Calculations on the Ti-Fe-Pt compound Ti2FePt (P4/mmm, #123) with WC yield an electronic DOS in a window of about ±0.2 eV centered on the Fermi energy of 0.902 states/eV per atom and a mean Fermi speed of 2.729 10⁵ m/s.
With rev-vdW-DF2, we obtain for Sb2Te3 (R-3m) (+1.5% biaxial strain in the (10-10) plane, other dimensions held) an electronic DOS in a window of about ±0.2 eV centered on the Fermi energy of 0.261 states/eV per atom, a strain energy of 3.921 meV atom⁻¹ and a mean in-plane normal stress in the tension-positive convention of 1.297 GPa.